crystal  space group  method  lowest zone-centre optic mode frequency (negative when imaginary) [cm^-1]
Zr3C2O  C2/m  SevenNet-0 (machine-learned potential)  143.9
As2OS2  P1  SevenNet-0+D3(BJ) (machine-learned potential)  44.86
Rb2NaRhCl6  P-3m1  PET-OMat-S (machine-learned potential)  22.93
TiPd2Au4  C2/m  DFT-PBEsol  78.18
In4GaAsSb4  Imm2  DFT-PBEsol  32.67
Rh4InSn6  I-42m  DFT-PBEsol  30.44
VTe2H  R3m  PET-OMat-S+D3(BJ) (machine-learned potential)  100.1
B3NPAs  Cm  PET-MAD-S 1.6 (machine-learned potential)  151.0